DFT results

With r2SCAN+rVV10 on rescaled r2SCAN geometries, we obtain for nitrogen trapped by the silicon vacancy in cubic Mo3Si in Pm-3n (4 Mo adjacent to N, one Mo atom relocated from its regular position to one of the Si sites) (remark: not checked against measurements) an Eb of interstitial N to the vacancy (no ZPE, Eb > 0 for attraction) of 2.17 eV and an energy released when the vacancy captures an interstitial N atom (positive if exothermic, with r²SCAN zero-point correction) of 2.19 eV.
Calculations on nitrogen trapped by the silicon vacancy in cubic CoSi in P213 (N adjacent to 3 Co) with RPBE on rescaled r2SCAN geometries (remark: not checked against measurements) yield an Eb of interstitial N to the vacancy (no ZPE, Eb > 0 for attraction) of 1.63 eV and an energy released when the vacancy captures an interstitial N atom (positive if exothermic, with r²SCAN zero-point correction) of 1.67 eV.